compound	case	functional	remark	Bader atomic charge q(C) in the electronic ground state [e]
amorphous SiO2 after drying, with 1.4 free OH/nm² and exposed, strained Si centers	C atom (bonded to 3 F and C) of intact adsorbed CF3COOH, adsorption density 0.69 nm⁻²	r²SCAN on r²SCAN+rVV10 geometries	one small patch, and a learned potential made the glass; the surface is metastable, as it has a lower form; at best metastable, as a reacted form is lower	1.94